| compound | symmetry | case | functional | remark | principal ¹¹⁵In hyperfine value (smallest in size) [MHz] | principal ¹¹⁵In hyperfine value (middle in size) [MHz] | principal ¹¹⁵In hyperfine value (largest in size) [MHz] |
|---|---|---|---|---|---|---|---|
| bixbyite In$_{2}$O$_{3}$ | Ia-3 | $\mathrm{Zn_{In}}$–$\mathrm{N_{O}}$, charge +3, spin 1/2, on the In site with 6 O at a mean 2.19 Å, about C1 symmetry, nucleus: In with 6 O at 2.12 to 2.31 Å, 3.39 Å from the atom with the most spin | HSE06 | the isotropic part lacks core polarization | 38.0 | 38.4 | 52.7 |